Calculated properties

## hexagonal NbN (space group #187), Al(N)
r2SCAN results
remark: not checked against measurements
Al impurity formation energy, referenced to bulk Al and N2: 9.10 eV

## diamond cubic Si (space group Fd-3m), interstitial Y, charge +2, spin 1/2, about C3v symmetry, nucleus: Si with 4 Si at 2.31 to 2.54 Å and 1 Y at 2.55 Å, 2.55 Å from the atom with the most spin
PBEsol on HSE06 geometries results
integrated spin magnetization in the atom's Voronoi volume: 0.029 electrons

## α-Al2O3 (space group R-3c), Zn on Al's site, charge +1, spin 1, about C3 symmetry, nucleus: Al with 6 O at 1.84 to 1.96 Å, 1.9 Å from the atom with the most spin, mean of 3 alike
PBEsol on HSE06 geometries results
remark: the isotropic part lacks core polarization
²⁷Al isotropic hyperfine coupling constant: -5.53 MHz
²⁷Al anisotropic hyperfine constant b (A∥ = a + 2b): 0.23 MHz

## Rh(100) with one Rh atom 1.8 Å below the surface replaced by Pt
BEEF-vdW on rescaled rev-vdW-DF2 geometries results
remark: the same calculation in rev-vdW-DF2 missed its lab check on pure metals
substitution energy of Pt for Rh relative to bulk Pt and bulk Rh: 0.02 eV
segregation energy E_seg with respect to the same type of site at a depth of 3.7 Å (negative if this site is favoured): 0.06 eV

## amorphous Al2O3 film on amorphous Si3N4, Si atom (bonded to 4 N at 1.71 to 1.77 Å; 1.3 Å into the amorphous Si3N4 from the interface) in a stack
HSE06 results
remark: one small model of the interface
IAO-derived net atomic charge q(Si) in the ground state: 1.49 e

## NH adsorbed on PtSi(011) with Si termination (axes b < a < c), A = 1.58 nm²
r²SCAN+rVV10//rev-vdW-DF2 results
remark: not checked against measurements; the surface itself rearranges; at best metastable in rev-vdW-DF2; lies above a mixture of thinner and denser layers in rev-vdW-DF2
E_f per adsorbate at 11.4 nm⁻² (average, referenced to NH3(g) and H2(g)): 0.50 eV
E_f per adsorbate at 12.0 nm⁻² (average, referenced to NH3(g) and H2(g)): 0.49 eV

## Al(CH3)3_ad → Al(CH3)2_ad + CH3_ad on CuAl2(001) (θ phase, Al-terminated, 1.6 preadsorbed acac/nm²), 1.83 nm² cell, acac: acetylacetonate
r²SCAN+rVV10//rev-vdW-DF2 results
remark: the same calculation in rev-vdW-DF2 missed its lab check on clean surfaces' barriers
transition-state energy referenced to the vapor-phase reactant: -0.84 eV

## antipolar orthorhombic Pbca HfO2, pinned to the (101) surface mesh of the polar phase at +2% biaxial strain, own lowest-energy film orientation
r²SCAN+rVV10 results
CN_eff(Hf): 6.8
average bond length of Hf: 2.149 angstrom
CN_eff(O): 3.5
average bond length of O: 2.148 angstrom

## amorphous InGaZnO4 of low density (5.53 g/cm³), In atom (bonded to 5 O at 2.03 to 2.17 Å), defect-free, quenched sample 4
HSE06 on r²SCAN geometries results
remark: such values missed their lab check, which had only other elements; a learned potential made the glass; the sign means little, as η is near 1
¹¹⁵In NMR quadrupolar coupling parameter C_Q: 220 MHz

## adlayer of ScCp on Sc/Si-terminated ScSi(010) (axes c < a < b), A = 1.6 nm²
rev-vdW-DF2 results
remark: not checked against measurements; the program warned about an electronic state
average formation energy per adsorbate with respect to solid Sc, CH4 gas and H2 gas, 5.0 adsorbates/nm²: 4.16 eV

## aqueous cleavage of the Si-O bond of C6H18O3Si3 (SMILES C[Si]1(C)O[Si](C)(C)[O:2][Si:1](C)(C)O1, between its mapped atoms) by acid hydrolysis with H3O⁺, 1 M etchant, 3 more waters treated explicitly, associative channel
LC-ωPBE-D3(BJ)/SMD//B3LYP-D4 results
remark: this method missed its lab check; probably too high, as the hydronium must stay beside the bond
relative Gibbs energy of the pre-reactive complex (25 °C, separated reactants as zero): 31.3 kJ/mol
G(TS1) − G(separated reactants) for Si–O bond formation with H transfer at 25 °C: 93.2 kJ/mol
free energy of intermediate 1 (adduct) at 25 °C with respect to the separated reactants: 86.1 kJ/mol
relative Gibbs energy of the adduct INT2 (25 °C, separated reactants as zero): 84.5 kJ/mol
Gibbs free energy of TS2 (Si–O bond cleavage with H transfer) relative to the separated reactants at 25 °C: 88.6 kJ/mol
product-complex free energy at 25 °C, referenced to the free reactants: 44.7 kJ/mol

## reactant complex of the gas-phase reaction Si(CH3)2(N(CH3)2)2 + Si(OH)(OSiH3)3 → Si(CH3)2(N(CH3)2)(OSi(OSiH3)3) + HN(CH3)2, singlet; second reactant: a molecular model of a lone silanol; surface modeled: silica
PW6B95-D3(BJ)//ωB97X-D3(BJ) results
remark: not checked against measurements
298 K enthalpy referenced to the isolated reactants: -49.2 kJ/mol

## NH2 on F/Ir(111) at an F precoverage of 9.7 atoms/nm², A = 1.03 nm²
rev-vdW-DF2 results
minimum adsorbate–surface N–Ir distance: 2.08 angstrom
d_max(N-H) within the adsorbate: 1.04 angstrom

## Ru(0001) surface carrying 11.9 adsorbed chlorine atoms per nm², with no termination before adsorption, reaction Cl(g) → Cl(surface), cell area 0.76 nm²
rev-vdW-DF2//r²SCAN+rVV10 results
remark: r2SCAN+rVV10 missed its lab check
mean differential reaction energy over the range from zero to this coverage: -3.25 eV

## amorphous SiO2 with a free OH coverage of 1.4 per nm², reaction Si* + Htfac(g) → Si(tfac)* + H* (on O) (tfac = trifluoroacetylacetonate) at a top Si atom (originally bonded to 4 O), cell area 1.45 nm²
RPBE//r²SCAN+rVV10 results
remark: not checked against measurements; one patch of a glass that a learned potential made; the site is in a strained three-membered ring; the surface is metastable, as it has a lower form
reaction energy of the ligand uptake step: -0.15 eV

## gas-phase reaction MoCpH(CO)3 → MoH(CO)3 + Cp
ωB97M(2)//PBE0-D3(BJ) results
remark: not checked against measurements; far from the other functionals
BDE at 298 K: 533.1 kJ/mol

## amorphous oxide with a metal composition of In:Ga:Zn = 1:1:4, O atom (bonded to 1 In, 1 Ga and 2 Zn; 2.85 Å from the defect) (the lower in coupling of 2 such) at an O vacancy (charge 0; the missing O was bonded to 1 Ga and 2 Zn; nearest metals Ga at 1.5 Å, Zn at 1.7 Å, Zn at 1.7 Å, Zn at 3.4 Å and Zn at 3.4 Å)
r2SCAN results
remark: such values missed their lab check; a learned potential made the glass
¹⁷O quadrupole coupling C_Q (eQV_zz/h): 1.64 MHz
EFG asymmetry parameter η: 0.61

## a-Si3N4 with an areal density of 4.3 per nm² for NH2 and 4.3 per nm² for NH, MoO2Cl2 adsorbed on a full inhibitor layer of CF3C2H4SH (bound by CF3C2H4SH + NH2* → C3H4SF3* + NH3; 3.4 per nm²), less one molecule per cell,, 10 Pa gas pressure, 1.16 nm² cell
transition-state theory on r²SCAN+rVV10 results
remark: not checked against measurements; one patch of a glass that a learned potential made; the reference layer relaxed to a lower form; the slab has a lower form; with estimated vibrations
lg θeq for molecular adsorption at 400 °C, with no reactions considered: -7.7

## Ge dangling-bond defect (three Si nearest neighbors) near the interface of SiO2 with (001)-oriented relaxed Si0.75Ge0.25, depth in Si0.75Ge0.25 = 0.6 Å, relative to interface 2
TASK results
remark: one site in one model; shallow levels aren't counted
equilibrium charge state with EF = E_VBM of Si0.75Ge0.25: 0.00 e
q(EF = E_CBM), Si0.75Ge0.25: -1 e

## an intermediate of the gas-phase ligand exchange InF3 + BH3 → InHF2 + BH2F, singlet, with both the old and the new bonds
PBE0-D3(BJ)//ωB97X-D3(BJ) results
remark: not checked against measurements
298 K enthalpy referenced to the isolated reactants: -133.0 kJ/mol

## homogeneous gas reaction in which Ru(CO)3 oxidatively adds SiH4 to afford RuH(SiH3)(CO)3
ωB97X-D3(BJ) results
Ru Hirshfeld charge (first reactant): 0.20 e
length of the reacting Si–H bond in the second reactant: 1.48 angstrom
Si–H Mayer bond order in the second reactant (reacting bond): 0.96
Hirshfeld atomic charge q(Si) in the second reactant: 0.29 e

## surface reaction Ti(NH)Cl2_ads → Ti(NH)Cl_ads + Cl_ads on TiN(100), N/Ti termination
harmonic transition-state theory on optB88-vdW//rev-vdW-DF2 results
remark: the same calculation in rev-vdW-DF2 missed its lab check on barriers
base-10 logarithm of the forward reaction rate constant in s⁻¹ at 200 °C: 0.2
base-10 logarithm of the forward reaction rate constant in s⁻¹ at 300 °C: 2.4
base-10 logarithm of the forward reaction rate constant in s⁻¹ at 400 °C: 3.9
log₁₀(k_−1/s⁻¹), reverse step, per site with θ = 1 for each reacting adsorbate, T = 300 °C: 9.8

## M-phase (P21/c) ZrO2 (-101) film with 8 layers of metal ions and vacuum on both sides, NH groups replacing surface oxygen one for one, 1 per 35 Å² on each face
one-shot HSE06 on r²SCAN+rVV10 orbitals and geometries results
remark: this method missed its lab check; sensitive to the arrangement of H; the k-mesh can miss a band edge
bulk-referenced ionization potential (average of the two surfaces): 7.06 eV

## GaN (space group #186), ordered alloy with Al substituting for 1 of 4 Ga atoms, B4 (wurtzite) lattice, electrically neutral P3m1 cell of Ga3AlN4, layered ordering with all-Al (0001) planes, [-12-10] shear deformation on (10-10), all other stresses held at zero
HSE06 on r²SCAN geometries results
remark: on a coarse k-mesh that may miss the band edges
bandgap between the highest occupied and lowest unoccupied states at the maximum of the r2SCAN stress–strain curve (zero if the guest species contributes free carriers): 2.78 eV

## the aqueous half-reaction [Fe(C2H7O7P2)(OH)(H2O)4]⁺ + e⁻ ⇌ [Fe(C2H6O7P2)(H2O)4] + H2O, ligand, in any protonation state: 1-hydroxyethane-1,1-diphosphonate
ωB97M-V/C-PCM//B3LYP-D4 with no outer waters and a literature proton hydration energy results
remark: the same calculation in ωB97M-V/SMD missed its lab check
standard half-cell reduction potential versus SHE: 1.67 V

## gaseous B(SiH3), name: (silyl)boron
ωB97X-D3(BJ) results
remark: a structure keeps a stray imaginary mode
ZPVE: 0.643 eV
highest vibrational frequency in the harmonic approximation: 2240 cm^-1

## amorphous oxide with a metal composition of In:Ga:Zn = 3:1:1, In atom (bonded to 5 O; 3.94 Å from the defect) at interstitial H (charge +1; as a hydroxyl; nearest metals Ga at 2.5 Å, Zn at 2.6 Å, In at 2.7 Å, In at 2.9 Å and In at 3.1 Å)
r2SCAN results
remark: such values missed their lab check, which had only other elements; a learned potential made the glass
¹¹⁵In NMR quadrupolar coupling parameter C_Q: 153 MHz
EFG asymmetry parameter η: 0.17

## 4H-SiC (space group P63mc), Mg on Si's site next to interstitial H, 4H polytype, charge -1, on the Si site with 4 C at 1.88 to 1.89 Å, atom: Mg with 1 H at 1.73 Å and 4 C at 2.00 to 2.55 Å, part of the defect
PBEsol ΔSCF on r²SCAN geometries results
remark: such values missed their lab check, which had only other elements; the frozen core may make Mg's shifts 10 to 20% too large
Mg 2p core-level binding energy shift relative to substitutional Mg on the Si site in charge state -2: 1.03 eV

## aqueous species Fe(HCO3)(OH)(H2O)4⁺, octahedral, sextet, ligand bound by 1 O, protonated at O; ligand, in any protonation state: carbonate
ωB97M-V/SMD//B3LYP-D4 with no outer waters results
Fe IAO atomic charge: 1.90 e
intrinsic atomic orbital charge on the carbonate ligand: -0.7 e
mean IAO fragment charge per aquo ligand: 0.09 e
net IAO charge on coordinated hydroxide: -0.57 e
most positive H atomic charge (IAO): 0.443 e
atomic spin population of iron: 4.30

## polar orthorhombic (Pca21) HfO2 with Al on 12.5% of the cation sites, Ge on 6.25% of the cation sites and compensating vacancies on 3.12% of the O sites, stress-free, one quasi-random Hf26Al4Ge2O62 cell, single domain, axis 1 the long one and 3 along the polarization as counted from fluorite
LDA results
remark: not checked against measurements; the polar phase is strongly distorted
d33,f piezo coefficient of a clamped thin film (c-axis direction): -2.04 pm/V

## exchange reaction TiCl4(g) + AlI3(g) → TiCl3I(g) + AlClI2(g)
collision-limit rate theory on ωB97M-V//ωB97X-D3(BJ) results
remark: not checked against measurements; no saddle was found, and the real rate may be far lower
log10 of the upper-bound bimolecular rate constant in cm³/(molecule·s) at 100 °C (high-pressure limit): -9.8
log10 of the upper-bound bimolecular rate constant in cm³/(molecule·s) at 200 °C (high-pressure limit): -9.7
log10 of the upper-bound bimolecular rate constant in cm³/(molecule·s) at 300 °C (high-pressure limit): -9.7
log10 of the upper-bound bimolecular rate constant in cm³/(molecule·s) at 400 °C (high-pressure limit): -9.6

## Sn-site Sb in free-standing 1T-SnS2 single layer
r²SCAN+rVV10 results
remark: a lower bound, as the guest's own compounds aren't counted; not checked against measurements
formation energy of the neutral defect (Sn-rich, Sb from solid Sb): 1.28 eV
formation energy of the neutral defect (S-rich, Sb from solid Sb): -0.10 eV